First-principles data

1. NaLi<sub>2</sub>SF (P6<sub>3</sub>/mmc): r2SCAN+rVV10 total magnetic moment per atom 0.0 μ_B/atom
2. K<sub>2</sub>FeAlO<sub>4</sub> (Pca2<sub>1</sub>): r2SCAN+U total magnetic moment per atom 0.0 μ_B/atom
3. Mg3SiTe (R-3m): r2SCAN+rVV10 total magnetic moment per atom 0.0 μ_B/atom
4. RbCa<sub>2</sub>Au<sub>4</sub> (Immm): DFT (r2SCAN) total magnetic moment per atom 0.0 μ_B/atom
5. Y<sub>4</sub>Fe<sub>2</sub>O<sub>9</sub> (P2<sub>1</sub>/c): r2SCANh (remark: the magnetic order is undecided) total magnetic moment per atom 0.0 μ_B/atom
6. Ca<sub>3</sub>C<sub>18</sub>F<sub>2</sub> (P3m1): r2SCAN+rVV10 total magnetic moment per atom 0.0 μ_B/atom
7. YNi<sub>3</sub>Ge<sub>3</sub> (P4/nmm): DFT (r2SCAN) total magnetic moment per atom 0.0 μ_B/atom
8. Ta<sub>5</sub>VN<sub>6</sub> (P-6m2): DFT (r2SCAN) total magnetic moment per atom 0.0 μ_B/atom
9. BiGaO3 (R-3c): DFT (r2SCAN) total magnetic moment per atom 0.0 μ_B/atom
10. Zr<sub>6</sub>In<sub>2</sub>C<sub>5</sub> (R-3m): DFT (r2SCAN) total magnetic moment per atom 0.0 μ_B/atom
11. InSb<sub>3</sub>O<sub>6</sub>(PO<sub>4</sub>)<sub>2</sub> (R-3m): rev-vdW-DF2 total magnetic moment per atom 0.0 μ_B/atom
12. BaAg<sub>2</sub>HfS<sub>4</sub> (I222): DFT (r2SCAN) total magnetic moment per atom 0.0 μ_B/atom
13. SnGe<sub>2</sub>O<sub>5</sub> (Pbam): DFT (r2SCAN) total magnetic moment per atom 0.0 μ_B/atom
14. GeI2 (Fddd): r2SCAN+rVV10 total magnetic moment per atom 0.0 μ_B/atom
15. Sc6B6N2HF (R3m): DFT (r2SCAN) total magnetic moment per atom 0.0 μ_B/atom
16. Zr<sub>16</sub>N<sub>17</sub> (P-3m1): DFT (r2SCAN) total magnetic moment per atom 0.0 μ_B/atom
17. YNb<sub>3</sub>O<sub>9</sub> (P2<sub>1</sub>): DFT (r2SCAN) total magnetic moment per atom 0.0 μ_B/atom
18. Ni(NO<sub>3</sub>)<sub>2</sub> (nickelous nitrate) (P2<sub>1</sub>/c): r2SCAN+U total magnetic moment per atom 0.0 μ_B/atom
19. Ni<sub>6</sub>IrCu (Fm-3m): DFT (r2SCAN) total magnetic moment per atom 0.6 μ_B/atom
20. AgNiVO<sub>4</sub> (Pnma): r2SCAN+rVV10 total magnetic moment per atom 0.0 μ_B/atom
21. ZnH<sub>4</sub>As<sub>2</sub>O<sub>8</sub> (Fdd2): DFT (r2SCAN) total magnetic moment per atom 0.0 μ_B/atom
22. Hf<sub>4</sub>Zr<sub>2</sub>Ti<sub>2</sub>N<sub>9</sub> (Immm): DFT (r2SCAN) total magnetic moment per atom 0.0 μ_B/atom
23. Sr6PbGeO2 (Fm-3m): DFT (r2SCAN) total magnetic moment per atom 0.0 μ_B/atom
24. Ca<sub>23</sub>PdSn<sub>4</sub>O<sub>32</sub> (Cmmm): r2SCANh total magnetic moment per atom 0.0 μ_B/atom